crystal; system; method; remark; core-electron binding energy shift ΔCEBE of O 1s from the O mean in the defect-free film [eV]
amorphous phase of InGaZnO4 (270 K/ps quench); "O atom (neighbours Zn at 1.98 Å (which has 4 O), Zn at 2.11 Å (3 O), In at 2.13 Å (6 O), In at 2.16 Å (5 O); 2.82 Å from the defect) at an O vacancy (charge 0; the missing O was bonded to 2 In and 1 Zn; nearest metals Zn at 1.7 Å, In at 1.8 Å, In at 2.3 Å, Ga at 3.2 Å and Ga at 3.2 Å)"; HSE06 ΔSCF on r2SCAN geometries; "not checked against measurements; a learned potential made the glass"; -0.61